First-principles data

| compound | space group | theory | remark | energy relative to the composition-weighted average of Cs₂InCrCl₆ and Cs₂InCrI₆ in their Fm-3m forms [meV per atom] |
|---|---|---|---|---|
| Cs₂InCrI₃Cl₃ | Fmm2, no. 42 | DFT-PBEsol | doubtful: the cell and its end members may not have kept one structure | 19.68 |